CuCoScF7 (P2_1/c, No. 14) by r2SCAN+U → formation enthalpy -2.91 eV per atom
GaTiSbO6 (Imm2, No. 44) by r2SCAN+rVV10 → formation enthalpy -2.38 eV per atom
Mn2FeB2 (P4/mbm, No. 127) by DFT (r2SCAN) → formation enthalpy -0.34 eV per atom
Ni2WO4(O2) (Pbcn, No. 60) by r2SCAN+U → formation enthalpy -1.44 eV per atom
Cs2SrSnI6 (P21/c) by DFT (r2SCAN) → formation enthalpy -1.50 eV per atom
PtSnO4(CO2) (P2/m, No. 10) by r2SCAN+rVV10 → formation enthalpy -1.27 eV per atom
MgCrF6 (R-3, No. 148) by r2SCAN+U → formation enthalpy -3.11 eV per atom
LaY2GaO6 (Pna2_1, No. 33) by DFT (r2SCAN) → formation enthalpy -3.40 eV per atom
Y4Sc5Zr2Rh9B16 (P6/mmm, No. 191) by DFT (r2SCAN) → formation enthalpy -0.87 eV per atom
N2S3Cl (C2/m, No. 12) by r2SCAN+rVV10 → formation enthalpy 0.26 eV per atom
Ga3Al10O17 (P-1, No. 2) by DFT (r2SCAN) → formation enthalpy -2.90 eV per atom
Sr2Ca3O5 (P4/nmm) by DFT (r2SCAN) → formation enthalpy -3.09 eV per atom
CuIr2O5 (C2/c, No. 15) by DFT (r2SCAN) → formation enthalpy -0.70 eV per atom
P2O5 (phosphorus pentoxide) (P2_1/m, No. 11) by r2SCAN+rVV10 → formation enthalpy -2.13 eV per atom [observed: P4O10 (phase not stated): formation enthalpy = -713.2 kcal/mol (298 K, relative to white phosphorus)]
Cu2CoSe3 (P-3m1, No. 164) by r2SCAN+rVV10 → formation enthalpy -0.22 eV per atom
TlInO2 (I-42d, No. 122) by DFT (r2SCAN) → formation enthalpy -1.24 eV per atom
Al2TiTe5 (Cmcm, No. 63) by r2SCAN+rVV10 → formation enthalpy -0.57 eV per atom
Cs2Cm2O5 (Imma, No. 74) by DFT (r2SCAN) → formation enthalpy -2.38 eV per atom
V3As2O9 (P2_1, No. 4) by r2SCAN+U → formation enthalpy -2.04 eV per atom
Sr5O3 (Cmcm, No. 63) by DFT (r2SCAN) → formation enthalpy -2.02 eV per atom
ZrMn2Ru3 (P-3m1, No. 164) by DFT (r2SCAN) → formation enthalpy -0.12 eV per atom
CsScO2 (Cmce, No. 64) by hybrid DFT (HSE06) → formation enthalpy -2.72 eV per atom
Bi2CuCoO6 (P21/m) by r2SCAN+U+rVV10 → formation enthalpy -1.15 eV per atom
YNiSi (P-6m2) by DFT-PBEsol → formation enthalpy -0.83 eV per atom